Computed values

[r2SCAN+rVV10] hydroxylated α-cristobalite SiO₂(101) (single silanols, 4.9 OH/nm²), surface O atom (bonded to H and Si, and to Hf of the adsorbate; level with the adsorbate-free surface's top heavy atom) beside the adsorbed product of the step O-HfBr3* + NH3 → O-HfBr2(NH2)* + HBr (earlier: HfBr4 binds at O-H and loses Br as HBr), surface concentration Γ = 0.61 nm⁻² (remark: the product may have lower forms): O-H bond distance = 0.97 Å, O-Si bond distance = 1.67 Å, O–Hf bond length to the adsorbate = 2.37 Å
[r2SCAN+rVV10] non-crystalline Al₂O₃ carrying 7.2 OH per nm² of surface, surface O atom (bonded to 2 H and Al; 0.1 Å below the adsorbate-free surface's top heavy atom) beside reacted HCl (split into Cl (on Al) and H (on O)), surface concentration Γ = 0.90 nm⁻² (remark: one small patch, and a learned potential made the glass; the surface is metastable, as it has a lower form; other products may be lower): O-H bond distance = 0.97 Å, O-Al bond distance = 2.00 Å